DFT-PBEsol predicts that interstitial C at the asymmetric 35.4° grain boundary (1 -4 1)/(-11 -4 5) (Σ27) in fcc Ir (site ranked 76 of 148 from the most stable by a learned potential, 1.06 solute atoms per nm²) (remark: not checked against measurements; the solute changed the boundary's structure) has a segregation energy relative to the most stable bulk Ir site (negative = bound) of -0.56 eV.